DFT results

We ran r²SCAN on BaGe₃SiO₉ (space group P6̄c2) and found that its calculated bandgap is 3.87 eV.
When LiHf₂N₃ (space group Immm) is calculated with r²SCAN, the bulk modulus K is 200 GPa.